Computed values

Task: estimate the DFT-HSE06 result for V_O defect in the interface region of a-Al2O3 on a-SiO2 (5.9 Å into the amorphous SiO2 from interface 1, at a site bonded to 2 Si) (remark: one site in one model).
Answer: net magnetic moment (spin only) in charge state +2 0.00 μ_B and minimum Si–Si distance across the vacancy (q = +2) 4.90 Å

Q: What does DFT-HSE06 give for interstitial H near the Si0.5Ge0.5/Si(001) interface, with the Si0.5Ge0.5 pseudomorphic (8.1 Å into the Si0.5Ge0.5 from interface 1, bonded to 1 Ge + 1 Si at charge +1, bonded to 1 Si at charge -1) (remark: one site in one model)?
A: The net magnetic moment (spin only) in charge state 0 is 1 μ_B, the shortest bond length of the H atom, to Si, charge state 0 is 1.593 Å, the IAO charge of the H atom, charge state 0 is -0.09 e and the maximum Hirshfeld spin moment on a single atom (Ge), charge state 0 is 0.20 μ_B.

Q: What does DFT-HSE06 give for interstitial C near the interface of SiO2 on 4H-SiC(1-100) (0.9 Å into the 4H-SiC from interface 1, bonded to 3 C at charge +2, bonded to 3 C + 1 Si at charge -4) (remark: one site in one model; the defect moves or rebonds away from this site)?
A: The net magnetic moment (spin only) in charge state +1 is 1 μ_B, the length of the shortest bond formed by the C atom, with C, in the +1 charge state is 1.473 Å, the IAO charge of the C atom, charge state +1 is 0.19 e and the maximum Hirshfeld spin moment on a single atom (Si), charge state +1 is 0.54 μ_B.

Task: estimate the DFT-HSE06 result for an N vacancy near the interface of Si2N2O on Si(001) (4.6 Å into the amorphous Si2N2O from interface 2, at a site bonded to 3 Si) (remark: one site in one model).
Answer: net magnetic moment (spin only) in charge state -1 0.00 μ_B and minimum Si–Si distance across the vacancy (q = -1) 2.27 Å